Simulation summary

| Compound | Space group | Functional | Remark | Highest phonon wavenumber at q = 0 (without LO–TO splitting) [cm^-1] |
|---|---|---|---|---|
| Rh2SiAs | Pmc21 | MACE-MPA-0 (machine-learned potential) | without LO-TO splitting | 346 |
| Bi4SnSe4 | C2/m | GFN1-xTB (tight binding) | without LO-TO splitting | 183 |
| Fe5Co2Ni | Cmm2 | EAM (force field) | without LO-TO splitting | 317 |
| Ir2HgGa | Fm-3m | GGA-PBEsol | without LO-TO splitting | 175 |
| C10H4Cl4N2O2 | C2/c | rVV10 | without LO-TO splitting | 3091 |
| Ag2HgGeSSe3 | Cm | PET-OMAD-S+D3(BJ) (machine-learned potential) | without LO-TO splitting | 359 |
| tetragonal CaTiO3 | I4/mcm | GGA-PBEsol | without LO-TO splitting | 828 |
| Ca2CrVO6 | C2/m | MACE-MPA-0+D3(BJ) (machine-learned potential) | without LO-TO splitting | 810 |
| Gd2PtAl4Si2 | I4/mmm | PET-OMat-S (machine-learned potential) | without LO-TO splitting | 364 |
| ZrTi3Co2Pb2 | Pm | PET-OMat-S (machine-learned potential) | without LO-TO splitting | 269 |
| Cd5BeS3Se3 | P3m1 | PET-MAD-S 1.6 (machine-learned potential) | without LO-TO splitting | 594 |
| TaW5Ti | Fmm2 | EAM (force field) | without LO-TO splitting | 272 |
| Mo4NiGaS8 | F-43m | GGA-PBEsol | without LO-TO splitting | 571 |
| ScPt5Sb | P4/mmm | HISS | without LO-TO splitting | 265 |
| In5BP4Sb2 | Cm | MACE-MPA-0 (machine-learned potential) | without LO-TO splitting | 536 |
| CaSn2S3 | P-3m1 | SevenNet-0 (machine-learned potential) | without LO-TO splitting | 265 |